Simulation summary

compound & system & method & remark & result \\
\hline
bare TiN(100) & C atom (in C9H24N3Zr; bonded to 2 H, N and C; C-N 1.45 Å, C-C 1.53 Å; one of 2 alike) of the adsorbed product of the step Zr(NEtMe)4 → Zr(NEtMe)3* + NEtMe*, coverage 0.86 per nm² & PBEsol ΔSCF on r²SCAN+rVV10 geometries & its lab check passed, but had no case like this; the product may have lower forms; the hole is probably overscreened in this small cell & C 1s binding energy (referenced to the Fermi level, calibrated to one measured line) 286.45 eV \\
clean (111) surface of copper & C atom (bonded to 2 H, N and C; one of 2 alike) of intact adsorbed trimethyl(pyrrolidino)silane, at a coverage of 0.67/nm² & PBEsol ΔSCF on r²SCAN+rVV10 geometries & its lab check passed, but had no case like this & C 1s binding energy (referenced to the Fermi level, calibrated to one measured line) 285.34 eV \\
hydroxylated anatase TiO2(001) slab with 4.7 terminally bound OH per nm² of surface & C atom (bonded to 2 H and 2 C; one of 2 alike) of intact adsorbed BuNH2, at a coverage of 0.78/nm² & PBEsol ΔSCF on r²SCAN+rVV10 geometries & the real surface's full reconstruction is left out; at best metastable, as a reacted form is lower & C 1s core-level binding energy (CLBE, from the surface's pre-adsorption vacuum level, aligned to one measured peak) 290.45 eV \\
clean (111) surface of palladium & C atom (bonded to H and 2 C, and to Pd of the surface; one of 5 alike) of intact adsorbed aniline, at a coverage of 0.95/nm² & RPBE ΔSCF on r²SCAN+rVV10 geometries & its lab check passed, but had no case like this & C 1s binding energy (referenced to the Fermi level, calibrated to one measured line) 284.31 eV \\
amorphous Ta2O5 bearing 4.7 OH groups per square nanometer & C atom (in C12H29N3Ta; bonded to 2 H, N and C; one of 4 alike) of the adsorbed product of the step O-H* + Ta(NtBu)(NEt2)3 → O-Ta(NtBu)(NEt2)2* + HNEt2, at a coverage of 0.79/nm² & HSE06 ΔSCF on r²SCAN+rVV10 geometries & its lab check passed, but had no case like this; one small patch, and a learned potential made the glass; the surface is metastable, as it has a lower form; the product may have lower forms & C 1s core-level binding energy (CLBE, from the surface's pre-adsorption vacuum level, aligned to one measured peak) 289.52 eV \\
α-Al2O3(0001) after hydroxylation, with 5.1 OH/nm² in terminal and 5.1 OH/nm² in bridging positions & C atom (bonded to 3 H and C) of intact adsorbed acetic acid, at a coverage of 0.73/nm² & r²SCAN ΔSCF on r²SCAN+rVV10 geometries & a bond of the surface opens & C 1s core-level binding energy (CLBE, from the surface's pre-adsorption vacuum level, aligned to one measured peak) 291.73 eV \\
OH-terminated m-HfO2(-111) (terminal OH: 2.3 nm⁻², bridging OH: 2.3 nm⁻²) & C atom (bonded to 3 H and C; one of 6 alike) of intact adsorbed 2,2,6,6-tetramethyl-3,5-heptanedione (enol), at a coverage of 0.57/nm² & HSE06 ΔSCF on r²SCAN+rVV10 geometries & its lab check passed, but had no case like this; at best metastable, as a reacted form is lower & C 1s core-level binding energy (CLBE, from the surface's pre-adsorption vacuum level, aligned to one measured peak) 290.16 eV \\
clean GaAs(110) & C atom (bonded to 2 H, C and Ga; C-C 1.53 Å, C-Ga 1.99 Å; one of 2 alike) of intact adsorbed GaEt3, at a coverage of 0.74/nm² & r²SCAN ΔSCF on r²SCAN+rVV10 geometries & its lab check passed, but had no case like this; at best metastable, as a reacted form is lower & C 1s core-level binding energy (CLBE, from the surface's pre-adsorption vacuum level, aligned to one measured peak) 288.24 eV \\
beta-Si3N4 (10-10) (clean surface) & C atom (bonded to O, and to 2 N of the surface) of intact adsorbed CO, at a coverage of 0.76/nm² & r²SCAN ΔSCF on r²SCAN+rVV10 geometries & its lab check passed, but had no case like this; a bond of the surface opens; less sure, as electrons probably drifted into a level that the hole pulls down & C 1s core-level binding energy (CLBE, from the surface's pre-adsorption vacuum level, aligned to one measured peak) 293.73 eV \\
hydroxylated α-cristobalite SiO2(101) (single silanols, 4.9 OH/nm²) & C atom (in C9H17N2O3Zr; bonded to H, O and 2 C; one of 2 alike) of the adsorbed product of the step O-Zr(C5H5)(NMe2)2* + O3 → O-Zr(NMe2)2(C5H5O3)* (earlier: ZrCp(NMe2)3 binds at O-H and loses NMe2 as HNMe2), at a coverage of 0.61/nm² & HSE06 ΔSCF on r²SCAN+rVV10 geometries & its lab check passed, but had no case like this; the product may have lower forms & C 1s core-level binding energy (CLBE, from the surface's pre-adsorption vacuum level, aligned to one measured peak) 292.60 eV \\
Si(100)-(2×1), with one OH and one H on each dimer, and every OH on the same side of the row & C atom (bonded to 3 H and O; one of 4 alike) of intact adsorbed Ti(OMe)4, coverage 0.85 per nm² & HSE06 ΔSCF on r²SCAN+rVV10 geometries & its lab check passed, but had no case like this; the surface is metastable, as it has a lower form; at best metastable, as a reacted form is lower & C 1s core-level binding energy (CLBE, from the surface's pre-adsorption vacuum level, aligned to one measured peak) 291.11 eV \\
amorphous InGaZnO4 bearing 6.9 OH groups per square nanometer & C atom (in C2H7NSi; bonded to 3 H and N; one of 2 alike) of the adsorbed product of the step O-H* + O-SiH(NMe2)2* → (O)2SiH(NMe2)* + HNMe2 (earlier: SiH(NMe2)3 binds at O-H and loses NMe2 as HNMe2), at a coverage of 0.86/nm² & r²SCAN ΔSCF on r²SCAN+rVV10 geometries & its lab check passed, but had no case like this; one small patch, and a learned potential made the glass; the surface is metastable, as it has a lower form; the product may have lower forms & C 1s core-level binding energy (CLBE, from the surface's pre-adsorption vacuum level, aligned to one measured peak) 290.46 eV \\
clean MgO(100) & C atom (bonded to 3 H and N; one of 8 alike) of intact adsorbed Zr(NMe2)4, at a coverage of 0.71/nm² & r²SCAN ΔSCF on r²SCAN+rVV10 geometries & its lab check passed, but had no case like this & C 1s core-level binding energy (CLBE, from the surface's pre-adsorption vacuum level, aligned to one measured peak) 290.06 eV \\
bare Mo(110) & C atom (in CH3Al; bonded to 3 H and Al) of reacted AlMeCl2 (split into CH3Al (on Mo) and 2 × Cl (on Mo)), coverage 0.89 per nm² & RPBE ΔSCF on r²SCAN+rVV10 geometries & its lab check passed, but had no case like this; other products may be lower; a charge-transfer final state, so the main line may lie higher & C 1s binding energy (referenced to the Fermi level, calibrated to one measured line) 283.46 eV \\
clean (100) surface of germanium with p(2×2) ordering of buckled dimers & C atom (bonded to 2 C and F; one of 2 alike) of intact adsorbed hexafluorobutadiene, at a coverage of 0.78/nm² & PBEsol ΔSCF on r²SCAN+rVV10 geometries & its lab check passed, but had no case like this; less sure, as electrons probably drifted into a level that the hole pulls down & C 1s core-level binding energy (CLBE, from the surface's pre-adsorption vacuum level, aligned to one measured peak) 291.55 eV \\
(2×1)-reconstructed bare diamond(100) surface with unbuckled dimers & C atom (in C8H23HfN4; bonded to 3 H and N; one of 7 alike) of reacted Hf(NMe2)4 (split into C8H23HfN4 (on C) and H (on C)), at a coverage of 0.99/nm² & PBEsol ΔSCF on r²SCAN+rVV10 geometries & its lab check passed, but had no case like this; other products may be lower & C 1s core-level binding energy (CLBE, from the surface's pre-adsorption vacuum level, aligned to one measured peak) 291.04 eV; C 1s core-level shift with respect to the substrate line -0.02 eV \\
clean (111) surface of platinum & C atom (in CH3; bonded to 3 H, and to Pt of the surface) of the adsorbed product of the step AlMe2(OiPr) → AlMe(OiPr)* + Me*, at a coverage of 0.94/nm² & RPBE ΔSCF on r²SCAN+rVV10 geometries & its lab check passed, but had no case like this; the program warned about the relaxation's electronic state; the product may have lower forms & C 1s binding energy (referenced to the Fermi level, calibrated to one measured line) 282.95 eV \\
bare β-Ga2O3(010) & C atom (in C4H10Ga; bonded to 2 H, C and Ga; C-C 1.53 Å, C-Ga 1.96 Å) of reacted GaEt3 (split into C4H10Ga (on O) and C2H5 (on Ga)), coverage 0.73 per nm² & PBEsol ΔSCF on r²SCAN+rVV10 geometries & its lab check passed, but had no case like this; the surface is metastable, as it has a lower form; other products may be lower & C 1s core-level binding energy (CLBE, from the surface's pre-adsorption vacuum level, aligned to one measured peak) 289.70 eV \\
bare Ru(0001) & C atom (in C5O5W; bonded to O and W; one of 3 alike) of the adsorbed product of the step W(CO)6 → W(CO)5* + CO*, coverage 0.99 per nm² & r²SCAN ΔSCF on r²SCAN+rVV10 geometries & its lab check passed, but had no case like this; the product may have lower forms & C 1s binding energy (referenced to the Fermi level, calibrated to one measured line) 285.89 eV \\
bare Si0.5Ge0.5(100) in the p(2×2) buckled-dimer reconstruction & C atom (bonded to 2 H and C, and to Si of the surface) of intact adsorbed C2H4, at a coverage of 0.82/nm² & r²SCAN ΔSCF on r²SCAN+rVV10 geometries & one random arrangement of the alloy & C 1s core-level binding energy (CLBE, from the surface's pre-adsorption vacuum level, aligned to one measured peak) 288.74 eV \\
clean (110) surface of tungsten & C atom (in C5H7CuO2; bonded to H and 2 C, and to 2 W of the surface) of the adsorbed product of the step Cu(acac)2 → Cu(acac)* + acac*, at a coverage of 0.88/nm² & RPBE ΔSCF on r²SCAN+rVV10 geometries & its lab check passed, but had no case like this; the product may have lower forms & C 1s binding energy (referenced to the Fermi level, calibrated to one measured line) 284.46 eV \\
bare 4H-SiC(11-20) & surface C atom (bonded to 3 Si, and to C of the adsorbate; 0.1 Å above the adsorbate-free surface's top heavy atom) beside intact adsorbed aniline, at a coverage of 0.93/nm² & HSE06 ΔSCF on r²SCAN+rVV10 geometries & - & C 1s core-level binding energy (CLBE, from the surface's pre-adsorption vacuum level, aligned to one measured peak) 289.38 eV; C 1s core-level shift with respect to the substrate line 1.49 eV \\
(111)-oriented bixbyite In2O3 with a bare surface & C atom (bonded to H, O and 2 C) of intact adsorbed iPrOH, at a coverage of 0.56/nm² & PBEsol ΔSCF on r²SCAN+rVV10 geometries & - & C 1s core-level binding energy (CLBE, from the surface's pre-adsorption vacuum level, aligned to one measured peak) 292.06 eV \\
clean InAs(110) & C atom (in C2H6Al; bonded to 3 H and Al; C-Al 1.95 Å) of the adsorbed product of the step AlMe3 → AlMe2* + Me*, at a coverage of 0.64/nm² & HSE06 ΔSCF on r²SCAN+rVV10 geometries & its lab check passed, but had no case like this; the product may have lower forms & C 1s core-level binding energy (CLBE, from the surface's pre-adsorption vacuum level, aligned to one measured peak) 288.16 eV \\